Calculated properties

| compound | system | method | remark | result |
|---|---|---|---|---|
| borosilicate glass with an atomic ratio B:Si = 4:15 (modeled as Si30B8O72) | reaction B-O + H2 → B-H + H-O of one molecule with one B-O bond, for one 1.37 Å B–O bond chosen for a low-energy transition state, attacked B bonded to 3 O, leaving O bonded to 1 B and 1 Si with a bond angle of 125° | r2SCAN+rVV10 | barely checked against measurements; the glass is a bond-switching model; probably about 0.2 eV too low, to judge by coupled cluster on molecules; the attacked bond doesn't fully break | reaction barrier measured from the free molecule and the empty glass 1.84 eV; activation barrier ΔE‡ referenced to the molecule's most stable precursor state at the bond 1.91 eV |
| interstitial C close to the interfaces between SiO2 and both polar basal faces of 4H-SiC (model 3) | SiO2/4H-SiC interface 1 (Si face, (0001)), 1.9 Å into the 4H-SiC, bonded to 1 C and 2 Si for q = +2, to 4 Si for q = -2 | hybrid DFT (HSE06) | one site in one model; its depth differs with its charge; this method missed its lab check | Fermi level above the 4H-SiC VBM at which charge states +2 and +1 have equal formation energy 0.62 eV; +2/+1 charge-transition level with respect to the 4H-SiC CBM, positive below it 2.51 eV; +2/+1 trap level above the valence band edge of amorphous SiO2 3.09 eV; E_c − E(+2/+1), amorphous SiO2 4.38 eV |
| an O vacancy near the interface of ZrO2/SiO2 on Si(001) | 0.8 Å into the amorphous SiO2 from interface 3, the second interface of SiO2 with ZrO2, at a site bonded to 1 Si + 2 Zr | hybrid DFT (HSE06) | one site in one model | integrated spin density in charge state -1 1 μ_B; smallest Si-Zr spacing across the vacancy for defect charge -1 2.78 angstrom; largest Hirshfeld atomic magnetic moment, on Zr, in charge state -1 0.59 μ_B |
| the gas-phase ligand exchange SiH3N(CH3)2 + SiH(CH3)3 → SiH4 + Si(CH3)3(N(CH3)2) | - | transition-state theory with Eckart tunneling on CCSD(T)//ωB97X-D3(BJ) | not checked against measurements | log₁₀ of the second-order rate constant (cm³ molecule⁻¹ s⁻¹) in the infinite-pressure limit at 100 °C -32.6; log₁₀ of the second-order rate constant (cm³ molecule⁻¹ s⁻¹) in the infinite-pressure limit at 200 °C -29.1; log₁₀ of the second-order rate constant (cm³ molecule⁻¹ s⁻¹) in the infinite-pressure limit at 300 °C -26.7; log₁₀ of the second-order rate constant (cm³ molecule⁻¹ s⁻¹) in the infinite-pressure limit at 400 °C -25.1 |
| amorphous Ga-Zn mixed oxide with a molar Ga-to-Zn ratio of 5:1 | Ga atom (bonded to 5 O; 2.55 Å from the defect) at interstitial H (charge -1; as a hydroxyl; nearest metals Ga at 2.4 Å, Ga at 2.5 Å, Ga at 2.5 Å, Ga at 2.7 Å and Ga at 2.9 Å) | DFT (r2SCAN) | not checked against measurements; a learned potential made the glass; metals trap two of the electrons; includes a lasting rearrangement of the glass; without the cell's charged background, about 0.2 eV higher per unit of positive charge; with the core hole its sign may differ | ΔE_B(Ga 1s, initial state) with respect to the pristine-film Ga average -0.14 eV; initial-state Ga 1s core-level binding energy shift relative to the same atom in the defect-free structure -0.01 eV |
| H2 adsorbed on Ir(111) precovered with 2.5 Me-amd per nm² | 1.61 nm² cell, Me-amd: N,N'-dimethylacetamidinate | rev-vdW-DF2 | this method missed its lab check on clean surfaces | E_ads (negative if bound) -0.10 eV |
| amorphous Al2O3 on amorphous InGaZnO4 | O vacancy with added 2 H (charge +2; 6.8 Å into the amorphous InGaZnO4 from the interface; nearest its centre are H at 0.5 Å, In at 1.8 Å and H at 1.9 Å) in a stack | PBEsol on HSE06 geometries | atoms' shifts narrowly missed their lab check; one small model of the interface; includes a wider rearrangement of the stack; atoms move off their sites | change in initial-state O 1s binding energy caused by the defect at one atom 4.4 Å from its centre 0.46 eV |
| dissociation of adsorbed CH3C(CH2)CH3 into CH3C(CH)CH3* and H* on Al-terminated ZrAl3(110) (D0₂₃ structure) | - | rev-vdW-DF2 | this method missed its lab check | energy barrier for the surface reaction from the adsorbed initial state 1.32 eV; apparent activation barrier, referenced to the gas-phase reactant 0.44 eV |
| surface reaction Al(N(CH3)2)3* -> Al(N(CH3)2)2* + N(CH3)2* on NiAl(110) terminated by both Al and Ni, precovered with 6.1 Cl per nm² | cell cross-section 1.64 nm^2 | RPBE//rev-vdW-DF2 | the layer rearranges into a higher form than its reference, and a lower one may exist; the search may have missed a lower arrangement of the layer; the reactant is unbound in this method, so this means little | energy barrier for the surface reaction from the adsorbed initial state 0.65 eV |
| HF dissociation (HF* → F* + H*) on Al3Ta(110), Al terminated, at a F precoverage of 17.2 per nm² | cell cross-section 1.4 nm^2 | harmonic transition-state theory on rev-vdW-DF2 | this method missed its lab check on clean surfaces' barriers; the layer has a lower arrangement that the search missed; the surface itself rearranges; counts from the reactant's rearranged layer; the top may be too high, as its layer is in a higher form than the reactant's; may include a further rebuilding of the surface; the layer is metastable | log10 of the reactive sticking coefficient at 300 °C, neglecting site blocking by the layer -8.4 |
| near-interfacial O_i defect in an a-SiO2/a-InGaZnO4 stack | 1.8 Å into the amorphous InGaZnO4 from interface 1, bonded to 1 In + 1 Si + 1 Zn at charge +2, bonded to 1 In + 1 Si + 1 Zn at charge -2 | hybrid DFT (HSE06) | one site in one model; the defect moves or rebonds away from this site; its depth differs with its charge | integrated spin density in charge state +2 2 μ_B; shortest bond length of the O atom, to Si, charge state +2 1.653 angstrom; IAO charge of the O atom, charge state +2 -0.99 e; largest Hirshfeld atomic magnetic moment, on O, in charge state +2 0.93 μ_B |
| amorphous multicomponent oxide with In, Ga and Zn cations in a mole ratio of 1:3:2 | Ga atom (bonded to 5 O; 3.84 Å from the defect) at interstitial H (charge +1; as a hydroxyl; nearest metals Zn at 2.3 Å, Ga at 2.3 Å, Zn at 2.8 Å, Ga at 2.9 Å and Ga at 3.0 Å) | LAK on r2SCAN geometries | such values missed their lab check; a learned potential made the glass; includes a lasting rearrangement of the glass | ⁷¹Ga C_Q 13.9 MHz |
| monoclinic Ga2O3 | vacant oxygen site neighboring a carbon substitutional on oxygen, O sites with 4 Ga ligands, mean bond length 2.01 Å, and 3 Ga ligands, mean bond length 1.87 Å, net spin moment 1 μB when the charge is +3 and 0 μB when it is +2 | DFT (r2SCAN) | one charge is never the lowest (negative U); the pair isn't bound at some charges; the host also self-traps holes; such barriers missed their lab check, and real ones can be far lower | classical hole capture barrier at charge +2 from the configuration coordinate diagram 0.12 eV |
| alpha-GaN | bismuth substitutional on gallium, +2 charge state, excluding phonon scattering by free carriers, isotropic average | r2SCAN + T-matrix and Boltzmann transport | this method missed its lab check on dopants that give free carriers; the defect's scattering is probably a little low | lattice heat conductivity for 1 × 10¹⁷ defects per cubic centimetre at 300 K 239 W/m-K; lattice thermal conductivity κ_L (300 K, 1e18 defects/cm³) 231 W/m-K; 300 K lattice thermal conductivity at a defect density of 1E19 cm-3 186 W/m-K; κ_L at 300 K with 1 × 10²⁰ defects/cm³ 89.9 W/m-K; phonon heat conductivity for 1 × 10²¹ defects per cubic centimeter at 300 K 28.3 W/m-K |
| cubic CdTe | aluminum substitutional on cadmium | r2SCAN+rVV10 with HSE06 band edges | this method missed its lab check | highest stable charge q 1 e; lowest thermodynamically stable charge state 0.00 e |
| amorphous phase of GeS2 | reaction S-S + HCl → S-Cl + H-S of one molecule with one S-S bond, typical single bond, r = 2.06 Å, attacked S (1 S, 1 Ge), leaving S (1 S, 1 Ge, 94° to the bond) | PBE0-D3(BJ) on r2SCAN+rVV10 geometries | not checked against measurements; a learned potential made the glass | reactant complex energy with respect to the isolated molecule and the empty glass -0.36 eV |